Computed values

When an O atom (bonded to 1 In and 2 Ga; 3.15 Å from the defect) at an O vacancy (charge +2; the missing O was bonded to 1 In and 2 Ga; nearest metals Ga at 1.7 Å, Ga at 2.1 Å, In at 2.8 Å, Zn at 3.0 Å and Ga at 3.4 Å) in amorphous In-Ga-Zn-O (In:Ga:Zn = 1:4:1) is calculated with HSE06 on r2SCAN geometries (remark: such values missed their lab check; a learned potential made the glass), the ¹⁷O QCC (C_Q) is 6.33 MHz. We ran HSE06 on r2SCAN geometries on an O atom (bonded to 1 In, 1 Ga and 2 Zn; to 1 In, 1 Ga and 1 Zn without the defect; 2.80 Å from the defect) at interstitial H (charge -1; as H on metal; nearest metals Zn at 1.6 Å, Ga at 1.8 Å, Zn at 2.8 Å, Zn at 2.9 Å and Ga at 2.9 Å) in amorphous In-Ga-Zn-O (In:Ga:Zn = 1:3:2) (remark: such values missed their lab check; a learned potential made the glass; usually not the lowest form at this charge) and found that its ¹⁷O QCC (C_Q) is -2.40 MHz. When an O atom (bonded to 2 In and 1 Ga at 1.84 to 2.21 Å) in indium gallium oxide (amorphous, 2 In per 1 Ga) (non-defective cell, melt-quench realization 2) is calculated with DFT-r2SCAN (remark: such values missed their lab check; a learned potential made the glass), the ¹⁷O QCC (C_Q) is 6.07 MHz and the quadrupolar asymmetry parameter ηQ is 0.39. When an O atom (bonded to 1 In and 2 Ga; 3.75 Å from the defect) at an O vacancy holding one H (charge -1; as H on metal; the missing O was bonded to 4 In; nearest metals In at 2.1 Å, In at 2.3 Å, In at 2.3 Å, In at 2.6 Å and Ga at 3.1 Å) in indium gallium oxide (amorphous, 1 In per 1 Ga) is calculated with DFT-r2SCAN (remark: such values missed their lab check; a learned potential made the glass; it may ionize in a larger cell; metals trap two of the electrons, and in HSE06 such forms are almost never as stable as charge +1), the ¹⁷O QCC (C_Q) is 5.16 MHz and the quadrupolar asymmetry parameter ηQ is 0.31. We ran HSE06 on r2SCAN geometries on an O atom (bonded to 2 In, 1 Ga and 1 Zn at 2.03 to 2.18 Å) in amorphous In-Ga-Zn-O (In:Ga:Zn = 2:1:2) (non-defective cell, melt-quench realization 1) (remark: such values missed their lab check; a learned potential made the glass) and found that its ¹⁷O QCC (C_Q) is -3.12 MHz. When an O atom (bonded to 3 In; to 3 In and 1 Zn without the defect; 2.98 Å from the defect) at an O vacancy holding one H (charge -1; as H on metal; the missing O was bonded to 2 In and 1 Zn; nearest metals In at 1.6 Å, In at 1.8 Å, Zn at 2.3 Å, In at 3.2 Å and In at 3.3 Å) in indium zinc oxide (amorphous, 1 In per 1 Zn) is calculated with DFT-r2SCAN (remark: such values missed their lab check; a learned potential made the glass; the structure isn't a minimum in HSE06; it may ionize in a larger cell; metals trap two of the electrons, and in HSE06 such forms are almost never as stable as charge +1), the ¹⁷O QCC (C_Q) is 4.65 MHz and the quadrupolar asymmetry parameter ηQ is 0.43. When an O atom (bonded to 1 In and 3 Zn; 3.43 Å from the defect) at interstitial H (charge -1; as a hydroxyl; nearest metals Zn at 2.0 Å, Zn at 2.2 Å, Zn at 2.6 Å, In at 2.6 Å and Zn at 2.7 Å) in indium zinc oxide (amorphous, 1 In per 3 Zn) is calculated with DFT-r2SCAN (remark: such values missed their lab check; a learned potential made the glass; it may ionize in a larger cell; metals trap two of the electrons, and in HSE06 such forms are almost never as stable as charge +1), the ¹⁷O QCC (C_Q) is -2.29 MHz and the quadrupolar asymmetry parameter ηQ is 0.41. When an O atom (bonded to 3 In and 1 Zn at 2.01 to 2.27 Å) in amorphous In-Ga-Zn-O (In:Ga:Zn = 2:3:1) (non-defective cell, melt-quench realization 1) is calculated with HSE06 on r2SCAN geometries (remark: such values missed their lab check; a learned potential made the glass), the ¹⁷O QCC (C_Q) is -1.89 MHz. We ran HSE06 on r2SCAN geometries on an O atom (bonded to 1 In, 1 Ga and 1 Zn; to 2 In and 1 Ga without the defect; 2.85 Å from the defect) at interstitial H (charge -1; as a hydroxyl; nearest metals Zn at 2.6 Å, In at 2.7 Å, In at 2.7 Å, Ga at 3.0 Å and Ga at 3.3 Å) in InGaZnO4 (amorphous, low density, 5.24 g/cm³) (remark: such values missed their lab check; a learned potential made the glass; metals trap two of the electrons, and in HSE06 such forms are almost never as stable as charge +1; includes a lasting rearrangement of the glass; the sign means little, as η is near 1) and found that its ¹⁷O QCC (C_Q) is 4.23 MHz. When an O atom (bonded to 2 In, 1 Ga and 1 Zn at 1.90 to 2.32 Å) in amorphous In-Ga-Zn oxide (In:Ga:Zn = 4:1:1) (defect-free, quenched sample 3) is calculated with HSE06 on r2SCAN geometries (remark: such values missed their lab check; a learned potential made the glass), the ¹⁷O QCC (C_Q) is -3.06 MHz. When an O atom (bonded to 3 In and 1 Ga; to 2 In and 1 Ga without the defect; 2.51 Å from the defect) at interstitial H (charge -1; as H on metal; nearest metals In at 1.9 Å, In at 2.0 Å, Ga at 2.8 Å, Ga at 3.0 Å and In at 3.5 Å) in amorphous In-Ga-Zn-O (In:Ga:Zn = 3:2:1) is calculated with HSE06 on r2SCAN geometries (remark: such values missed their lab check; a learned potential made the glass; the structure isn't a minimum in HSE06; usually not the lowest form at this charge), the ¹⁷O QCC (C_Q) is -3.01 MHz. When an O atom (bonded to 3 In and 1 Ga at 2.02 to 2.46 Å) in amorphous In-Ga-Zn-O (In:Ga:Zn = 2:2:1) (non-defective cell, melt-quench realization 5) is calculated with r2SCAN with semicore states (remark: such values missed their lab check; a learned potential made the glass), the ¹⁷O QCC (C_Q) is 2.93 MHz. When an O atom (bonded to 2 In and 2 Zn; 2.97 Å from the defect) at interstitial H (charge -1; as H on metal; nearest metals In at 1.9 Å, In at 1.9 Å, In at 2.8 Å, Zn at 3.0 Å and Zn at 3.2 Å) in amorphous In-Ga-Zn-O (In:Ga:Zn = 5:1:6) is calculated with DFT-r2SCAN (remark: such values missed their lab check; a learned potential made the glass; usually not the lowest form at this charge), the ¹⁷O QCC (C_Q) is 4.03 MHz and the quadrupolar asymmetry parameter ηQ is 0.24. When an O atom (bonded to 3 Ga at 1.90 to 2.05 Å) in amorphous Ga2O3 (non-defective cell, melt-quench realization 3) is calculated with LAK on r2SCAN geometries (remark: such values missed their lab check; a learned potential made the glass), the ¹⁷O QCC (C_Q) is 3.36 MHz. When an O atom (bonded to 2 In and 1 Ga; 2.78 Å from the defect) at an O vacancy holding two H (charge +2; as one H on metal and a hydroxyl; the missing O was bonded to 3 In; nearest metals In at 1.8 Å, In at 2.3 Å, In at 2.3 Å, In at 3.2 Å and In at 3.6 Å) in amorphous In-Ga-Zn oxide (In:Ga:Zn = 10:1:1) is calculated with LAK on r2SCAN geometries (remark: such values missed their lab check; a learned potential made the glass), the ¹⁷O QCC (C_Q) is 5.35 MHz. We ran DFT-r2SCAN on an O atom (bonded to 1 In and 3 Zn at 1.93 to 2.16 Å) in amorphous In-Ga-Zn-O (In:Ga:Zn = 1:1:4) (non-defective cell, melt-quench realization 2) (remark: such values missed their lab check; a learned potential made the glass) and found that its ¹⁷O QCC (C_Q) is -1.98 MHz and its quadrupolar asymmetry parameter ηQ is 0.12. We ran LAK on r2SCAN geometries on an O atom (bonded to 4 In; 3.15 Å from the defect) at an O vacancy (charge +2; the missing O was bonded to 3 In; nearest metals In at 2.1 Å, In at 2.5 Å, In at 3.3 Å, In at 3.4 Å and In at 3.5 Å) in amorphous In2O3 (remark: such values missed their lab check; a learned potential made the glass; includes a lasting rearrangement of the glass) and found that its ¹⁷O QCC (C_Q) is 2.88 MHz. We ran LAK on r2SCAN geometries on an O atom (bonded to 3 Ga; 2.51 Å from the defect) at interstitial H (charge -1; as H on metal; nearest metals Ga at 1.7 Å, Ga at 2.0 Å, Ga at 2.2 Å, Ga at 2.7 Å and Ga at 2.9 Å) in gallium zinc oxide (amorphous, 5 Ga per 1 Zn) (remark: such values missed their lab check; a learned potential made the glass; usually not the lowest form at this charge) and found that its ¹⁷O QCC (C_Q) is 4.57 MHz. When an O atom (bonded to 3 In and 1 Zn; 2.92 Å from the defect) at interstitial H (charge -1; as a hydroxyl; nearest metals In at 2.3 Å, In at 2.5 Å, Zn at 2.5 Å, In at 2.6 Å and In at 2.8 Å) in amorphous In-Ga-Zn-O (In:Ga:Zn = 4:2:3) is calculated with HSE06 on r2SCAN geometries (remark: such values missed their lab check; a learned potential made the glass; metals trap two of the electrons, and in HSE06 such forms are almost never as stable as charge +1), the ¹⁷O QCC (C_Q) is 1.93 MHz. When an O atom (bonded to 2 In and 1 Ga; 3.30 Å from the defect) at an O vacancy (charge +2; the missing O was bonded to 3 In and 1 Zn; nearest metals Zn at 2.1 Å, In at 2.2 Å, In at 2.8 Å, In at 2.9 Å and Ga at 3.1 Å) in amorphous In-Ga-Zn-O (In:Ga:Zn = 2:1:1) is calculated with DFT-r2SCAN (remark: such values missed their lab check; a learned potential made the glass; includes a lasting rearrangement of the glass), the ¹⁷O QCC (C_Q) is 4.96 MHz and the quadrupolar asymmetry parameter ηQ is 0.50. When an O atom (bonded to 1 In, 1 Ga and 1 Zn; 3.81 Å from the defect) at interstitial H (charge -1; as H on metal; nearest metals Zn at 1.7 Å, In at 2.0 Å, Ga at 2.9 Å, Zn at 2.9 Å and Zn at 3.2 Å) in amorphous In-Ga-Zn-O (In:Ga:Zn = 3:1:2) is calculated with HSE06 on r2SCAN geometries (remark: such values missed their lab check; a learned potential made the glass; usually not the lowest form at this charge), the ¹⁷O QCC (C_Q) is 4.75 MHz. We ran HSE06 on r2SCAN geometries on an O atom (bonded to 3 In; 3.36 Å from the defect) at interstitial H (charge -1; as H on metal; nearest metals In at 1.9 Å, In at 2.0 Å, In at 3.2 Å, In at 3.4 Å and In at 3.5 Å) in indium gallium oxide (amorphous, 3 In per 1 Ga) (remark: such values missed their lab check; a learned potential made the glass; usually not the lowest form at this charge) and found that its ¹⁷O QCC (C_Q) is 5.35 MHz. We ran HSE06 on r2SCAN geometries on an O atom (bonded to 1 In, 1 Ga and 1 Zn; 3.91 Å from the defect) at an O vacancy (charge 0; the missing O was bonded to 1 In, 1 Ga and 1 Zn; nearest metals Ga at 1.4 Å, In at 1.8 Å, Zn at 2.4 Å, Zn at 3.2 Å and Zn at 3.3 Å) in amorphous In-Ga-Zn-O (In:Ga:Zn = 1:1:2) (remark: such values missed their lab check; a learned potential made the glass) and found that its ¹⁷O QCC (C_Q) is 5.55 MHz. When an O atom (bonded to 1 Ga and 3 Zn; 2.88 Å from the defect) at an O vacancy holding one H (charge +1; as H on metal; the missing O was bonded to 1 Ga and 3 Zn; nearest metals Zn at 1.8 Å, Zn at 1.9 Å, Zn at 2.3 Å, Ga at 2.8 Å and Zn at 3.3 Å) in amorphous In-Ga-Zn-O (In:Ga:Zn = 1:3:6) is calculated with LAK on r2SCAN geometries (remark: such values missed their lab check; a learned potential made the glass), the ¹⁷O QCC (C_Q) is 2.98 MHz. We ran LAK on r2SCAN geometries on an O atom (neighbours Ga at 1.83 Å (which has 4 O), Ga at 1.85 Å (4 O), Zn at 1.99 Å (4 O); 3.11 Å from the defect) at an O vacancy (charge +2; the missing O was bonded to 3 Ga; nearest metals Ga at 2.5 Å, Ga at 2.6 Å, Ga at 2.8 Å, Zn at 3.5 Å and Ga at 3.6 Å) in amorphous In-Ga-Zn-O (In:Ga:Zn = 1:2:1) (remark: such values missed their lab check; a learned potential made the glass; includes a lasting rearrangement of the glass) and found that its ¹⁷O QCC (C_Q) is 4.97 MHz and its quadrupolar asymmetry parameter ηQ is 0.36. When an O atom (bonded to 1 In and 3 Zn; 3.10 Å from the defect) at interstitial H (charge -1; as a hydroxyl; nearest metals Zn at 2.4 Å, In at 2.4 Å, In at 2.8 Å, Zn at 3.0 Å and In at 3.0 Å) in indium zinc oxide (amorphous, 1 In per 2 Zn) is calculated with HSE06 on r2SCAN geometries (remark: such values missed their lab check; a learned potential made the glass; it may ionize in a larger cell; metals trap two of the electrons, and in HSE06 such forms are almost never as stable as charge +1), the ¹⁷O QCC (C_Q) is -3.72 MHz.